Simulation summary

Q: What does r2SCAN on HSE06 geometries give for Cu substituting for Si (CuSi) in 4H-silicon carbide (4H polytype, charge +1, spin 1, on the hexagonal site of Si, about C1 symmetry, nucleus: C with 3 Si at 1.87 Å and 1 Cu at 2.02 Å, with the most spin, mean of 2 alike) (remark: in a test radical the isotropic part was over 25% off the all-electron value)?
A: The isotropic ¹³C hyperfine coupling constant is 35.2 MHz and the dipolar ¹³C hyperfine coupling constant T (A∥ = a_iso + 2T) is 17.3 MHz.